First-principles data

r²SCAN gives Ag diffusing by the vacancy mechanism in RhSi (Pnma, No. 62) (on Rh's site, paired with a vacancy of Rh, axes b < a < c) a Q$_{Bader}$(Ag), lowest-energy state of -0.19 e, an Ag magnetic moment in the lowest-energy configuration of 0 μB, a defect-induced volume change upon relaxation, lowest-energy state of -1.4 Å³, a minimum Ag-Si distance in the ground state of 2.47 Å and a minimum Ag-Rh distance in the ground state of 2.82 Å.